Calculated properties

At the r²SCAN+rVV10 level, P6/mmm LaCu₂(0001) deposited on P6₃/mmc Ti₂AlN(0001) shows an interface separation energy of 3.76 J m⁻², a shortest interatomic distance across the interface of 2.39 Å and a contact potential difference Φ(film) − Φ(substrate) of -0.499 eV.
At the r²SCAN with hybrid band edges level, the GaN–a-Al₀.₈Sr₀.₂O₁.₄ interface (remark: a learned potential made the glass) shows a hole injection barrier of 1.40 eV.